DFT results

Y4PtGe8 in Pmm2 | r²SCAN | Y 4d partial density of states at the Fermi level per eV per Y atom: 0.40 | Pt 5d partial density of states at the Fermi level per eV per Pt atom: 0.22 | Ge 4s partial density of states at the Fermi level per eV per Ge atom: 0.024 | Ge 4p partial density of states at the Fermi level per eV per Ge atom: 0.26
Hf4FeSi in P4/mcc | r²SCAN | Hf 5d partial density of states at the Fermi level per eV per Hf atom: 0.57 | Fe 3d partial density of states at the Fermi level per eV per Fe atom: 0.55 | Si 3p partial density of states at the Fermi level per eV per Si atom: 0.12
Gd3CCl3 in I4132 | r²SCAN | Gd 5d partial density of states at the Fermi level per eV per Gd atom: 0.42 | Gd 4f partial density of states at the Fermi level per eV per Gd atom: 0.053 | C 2p partial density of states at the Fermi level per eV per C atom: 0.076 | Cl 3p partial density of states at the Fermi level per eV per Cl atom: 0.028
YAu2Ge in Cmcm | r²SCAN | Y 4d partial density of states at the Fermi level per eV per Y atom: 0.49 | Au 5d partial density of states at the Fermi level per eV per Au atom: 0.13 | Ge 4s partial density of states at the Fermi level per eV per Ge atom: 0.037 | Ge 4p partial density of states at the Fermi level per eV per Ge atom: 0.52
La2CoRuSi2 in P-4m2 | r²SCAN | La 5d partial density of states at the Fermi level per eV per La atom: 0.56 | La 4f partial density of states at the Fermi level per eV per La atom: 0.051 | Co 3d partial density of states at the Fermi level per eV per Co atom: 0.22 | Ru 4d partial density of states at the Fermi level per eV per Ru atom: 0.26 | Si 3p partial density of states at the Fermi level per eV per Si atom: 0.17
LaMg3Pd2 in P6/mmm | r²SCAN | La 5d partial density of states at the Fermi level per eV per La atom: 1.36 | La 4f partial density of states at the Fermi level per eV per La atom: 0.14 | Pd 4d partial density of states at the Fermi level per eV per Pd atom: 0.16
MgAu4Zn2Al in R-3m | r²SCAN | Au 5d partial density of states at the Fermi level per eV per Au atom: 0.054 | Zn 3d partial density of states at the Fermi level per eV per Zn atom: 0.006 | Al 3p partial density of states at the Fermi level per eV per Al atom: 0.26
La6FeBi2 in P-62m | r2SCAN+rVV10 | La 5d partial density of states at the Fermi level per eV per La atom: 1.35 | La 4f partial density of states at the Fermi level per eV per La atom: 0.14 | Fe 3d partial density of states at the Fermi level per eV per Fe atom: 0.75 | Bi 6s partial density of states at the Fermi level per eV per Bi atom: 0.030 | Bi 6p partial density of states at the Fermi level per eV per Bi atom: 0.20
Mg2RuGa3 in P63/mmc | r²SCAN | Ru 4d partial density of states at the Fermi level per eV per Ru atom: 1.01 | Ga 4s partial density of states at the Fermi level per eV per Ga atom: 0.059 | Ga 4p partial density of states at the Fermi level per eV per Ga atom: 0.48
V2Mn21C6 in P1 | r²SCAN | V 3d partial density of states at the Fermi level per eV per V atom: 0.28 | Mn 3d partial density of states at the Fermi level per eV per Mn atom: 0.56 | C 2p partial density of states at the Fermi level per eV per C atom: 0.087
Mg6CuIn2 in P-62m | r²SCAN | Cu 3d partial density of states at the Fermi level per eV per Cu atom: 0.038 | In 5s partial density of states at the Fermi level per eV per In atom: 0.050 | In 5p partial density of states at the Fermi level per eV per In atom: 0.75
WMo3B4 in Imm2 | r²SCAN | W 5d partial density of states at the Fermi level per eV per W atom: 0.42 | Mo 4d partial density of states at the Fermi level per eV per Mo atom: 0.55 | B 2p partial density of states at the Fermi level per eV per B atom: 0.079